First-principles data

CdSiNSb in P3m1, (112̄0)-oriented surface, 7.8 Å slab
functional: r2SCAN meta-GGA
electron affinity (EA): 3.69 eV

6H-ZnS in P63mc, (10-10) surface, 4.4 Å film
functional: DFT (PBEsol)
electron affinity (EA): 4.18 eV
lab value: ZnS (zincblende, F-43m): electron affinity = 3.9 eV

HfZrO4 in P21/m, (001) surface, 7.1 Å film
functional: RPBE
remark: doubtful: the cells may differ in a second way, such as a distortion that only some of them made, so their differences needn't come from the stated change
electron affinity (EA): 1.88 eV

orthorhombic BaCl₂, (010)-oriented surface, 4.7 Å slab
functional: HSE06@PBE
electron affinity (EA): 1.78 eV

magnesium tin oxide MgSn₃O₄ in Amm2, 2D sheet, thickness 1 layer
functional: LAK
remark: doubtful
electron affinity (EA): 2.73 eV

yttrium scandium gallium nitride Y₂ScGaN₄ in R3m, (112̄0)-oriented surface, 8.2 Å slab
functional: DFT (PBE)
electron affinity (EA): 2.44 eV

magnesium cobalt oxide MgCoO₂ in Pmn2₁, (100)-oriented surface, 8.2 Å slab
functional: DFT (PBE)
remark: not the ground state
electron affinity (EA): 3.71 eV

GeSiO₄ in P4̄2₁m, (100)-oriented surface, 8.7 Å slab
functional: DFT-LDA
electron affinity (EA): 5.81 eV

thallium tin chloride Tl₂SnCl₆ in Fm3̄m, (111)-oriented surface, 5.9 Å slab
functional: DFT-LDA
electron affinity (EA): 5.12 eV

scandium indium nitride ScInN₂ in P4/mmm, (110)-oriented surface, 9.1 Å slab
functional: DFT (PBEsol)
electron affinity (EA): 3.79 eV

lead sulfide PbS, 2D sheet
functional: HSE06 hybrid DFT
electron affinity (EA): 2.38 eV

CdSnP2 in R3m, (11-20) surface, 8.5 Å film
functional: PBEsol+D3(BJ)
electron affinity (EA): 4.61 eV
lab value: CdSnP2 (chalcopyrite, I-42d): electron affinity = 4.41 eV